I4/mmm Pt2Si(112) with 14.6 O atoms per nm², deposited at random and annealed, mean of 2 samples, 137 Å² surface cell
functional: r²SCAN + Boltzmann transport
remark: this method missed its lab check on pure metals
non-specularity 1 − p of electron scattering (0 if specular): 0.873
surface-scattering contribution to the resistivity–thickness product per surface, thick-film limit, averaged over current directions: 26.19 μΩ cm nm
dρ/d(1/t) per surface in the thick-film limit, J ∥ [11-1]: 23.97 μΩ cm nm
dρ/d(1/t) per surface in the thick-film limit, J ∥ [1-10]: 28.32 μΩ cm nm